At the r2SCAN+rVV10 level, the (0001) Sc7P3 surface (P6_3mc) shows a surface energy σ of 1.50 J m-2.

According to r²SCAN, the (013) Mg7Pt2Au2 surface (Imm2) has a surface energy σ of 1.04 J m-2.

At the r²SCAN level, the (0001) Pt2Au surface (P-3m1) shows a surface energy σ of 1.32 J m-2.

According to r2SCAN+rVV10, the (11-3) surface of Ca2InTaO6 (P21/c) has a surface energy σ of 1.59 J m-2.